First-principles data

Compound	Functional	Thermal ionisation energy of the first trapped electron [eV]	Optical ionisation energy of the first captured electron [eV]	Defect correlation energy U [eV]	Eb [eV]
Ta–VO–Y complex (threefold O site) in HfO2 at Δμ(O) = −2 eV	r2SCAN (Freysoldt)	1.85	3.11	0.325	0.559